Calculated properties

Calculations on an O atom (bonded to 4 In; 2.92 Å from the defect) at an O vacancy (charge +2; the missing O was bonded to 4 In; nearest metals In at 2.5 Å, In at 2.5 Å, In at 2.5 Å, In at 2.7 Å and In at 3.5 Å) in In2O3 (amorphous) with LAK on r²SCAN geometries (remark: such values missed their lab check; a learned potential made the glass) yield a quadrupole coupling C_Q of ¹⁷O of 1.99 MHz. Calculations on an O atom (bonded to 1 Ga and 3 Zn; to 1 Ga and 2 Zn without the defect; 3.46 Å from the defect) at interstitial H (charge -1; as a hydroxyl; nearest metals Zn at 2.4 Å, Zn at 2.4 Å, Ga at 2.6 Å, In at 2.7 Å and Ga at 3.0 Å) in amorphous In-Ga-Zn oxide (In:Ga:Zn = 1:3:6) with r2SCAN (remark: such values missed their lab check; a learned potential made the glass; metals trap two of the electrons, and in HSE06 such forms are almost never as stable as charge +1; includes a lasting rearrangement of the glass; the sign means little, as η is near 1) yield a quadrupole coupling C_Q of ¹⁷O of -2.52 MHz and a field-gradient asymmetry η of 0.95. With LAK on r²SCAN geometries, we obtain for an O atom (bonded to 2 In and 2 Ga; 2.65 Å from the defect) at an O vacancy with one H 4.3 Å away (charge -1; as H on metal; the missing O was bonded to 1 In and 2 Ga; the metals nearest to the vacant site are Ga at 1.6 Å, Ga at 1.7 Å, In at 1.8 Å, Ga at 2.7 Å and Ga at 4.2 Å) in amorphous In-Ga oxide (In:Ga = 1:1) (remark: such values missed their lab check; a learned potential made the glass; metals trap two of the electrons, and in HSE06 such forms are almost never as stable as charge +1) a quadrupole coupling C_Q of ¹⁷O of 2.23 MHz. With r2SCAN, we obtain for an O atom (bonded to 1 In and 2 Ga at 1.83 to 2.25 Å) in amorphous In-Ga-Zn oxide (In:Ga:Zn = 1:4:1) (defect-free, quenched sample 4) (remark: such values missed their lab check; a learned potential made the glass) a quadrupole coupling C_Q of ¹⁷O of 4.06 MHz and a field-gradient asymmetry η of 0.70. Calculations on an O atom (bonded to 1 In and 2 Ga; 3.87 Å from the defect) at interstitial H (charge +1; as a hydroxyl; nearest metals In at 2.4 Å, In at 2.4 Å, In at 3.0 Å, Ga at 3.1 Å and Ga at 3.1 Å) in amorphous In-Ga oxide (In:Ga = 2:1) with HSE06 on r²SCAN geometries (remark: such values missed their lab check; a learned potential made the glass) yield a quadrupole coupling C_Q of ¹⁷O of 3.17 MHz. With HSE06 on r²SCAN geometries, we obtain for an O atom (bonded to 3 Ga at 1.87 to 1.93 Å) in amorphous Ga-Zn oxide (Ga:Zn = 5:1) (defect-free, quenched sample 3) (remark: such values missed their lab check; a learned potential made the glass) a quadrupole coupling C_Q of ¹⁷O of 5.80 MHz. With LAK on r²SCAN geometries, we obtain for an O atom (bonded to 3 Ga; 3.03 Å from the defect) at an O vacancy holding one H (charge +1; as H on metal; the missing O was bonded to 1 In and 2 Ga; nearest metals Ga at 1.9 Å, Ga at 2.1 Å, In at 2.2 Å, Ga at 3.6 Å and Ga at 3.6 Å) in amorphous In-Ga oxide (In:Ga = 1:5) (remark: such values missed their lab check; a learned potential made the glass; the sign means little, as η is near 1) a quadrupole coupling C_Q of ¹⁷O of -4.28 MHz. With LAK on r²SCAN geometries, we obtain for an O atom (bonded to 3 In and 1 Zn; 2.73 Å from the defect) at an O vacancy holding two H (charge +2; as one H on metal and a hydroxyl; the missing O was bonded to 3 In; nearest metals In at 2.1 Å, In at 2.1 Å, In at 2.2 Å, In at 3.0 Å and In at 3.5 Å) in amorphous In-Ga-Zn oxide (In:Ga:Zn = 4:1:1) (remark: such values missed their lab check; a learned potential made the glass; the structure isn't a minimum in HSE06) a quadrupole coupling C_Q of ¹⁷O of -1.55 MHz. Calculations on an O atom (bonded to 3 In at 2.04 to 2.11 Å) in a-InGaZnO (In:Ga:Zn = 10:1:1) (undefected host, quenched structure no. 6) with HSE06 on r²SCAN geometries (remark: such values missed their lab check; a learned potential made the glass) yield a quadrupole coupling C_Q of ¹⁷O of 5.80 MHz. With r2SCAN, we obtain for an O atom (bonded to 3 In at 2.09 to 2.14 Å) in amorphous oxide of In and Zn in the atomic ratio 5:1 (undefected host, quenched structure no. 5) (remark: such values missed their lab check; a learned potential made the glass) a quadrupole coupling C_Q of ¹⁷O of 4.67 MHz and a field-gradient asymmetry η of 0.33. With LAK on r²SCAN geometries, we obtain for an O atom (bonded to 3 In and 1 Zn; 2.63 Å from the defect) at an O vacancy holding one H (charge -1; as H on metal; the missing O was bonded to 4 In; nearest metals In at 1.9 Å, In at 2.1 Å, In at 2.4 Å, In at 2.9 Å and Ga at 3.5 Å) in amorphous In-Ga-Zn oxide (In:Ga:Zn = 3:2:1) (remark: such values missed their lab check; a learned potential made the glass; it may ionize in a larger cell; metals trap two of the electrons, and in HSE06 such forms are almost never as stable as charge +1) a quadrupole coupling C_Q of ¹⁷O of 3.48 MHz. With LAK on r²SCAN geometries, we obtain for an O atom (neighbours Ga at 1.81 Å (which has 4 O), In at 2.06 Å (5 O), In at 2.11 Å (6 O); 2.13 Å from the defect) at an O vacancy (charge +2; the missing O was bonded to 1 In, 1 Ga and 1 Zn; nearest metals Ga at 2.4 Å, In at 2.5 Å, Zn at 2.6 Å, Ga at 2.8 Å and Zn at 3.3 Å) in a-InGaZnO4 at a low density of 5.24 g/cm³ (remark: such values missed their lab check; a learned potential made the glass) a quadrupole coupling C_Q of ¹⁷O of 4.79 MHz and a field-gradient asymmetry η of 0.19.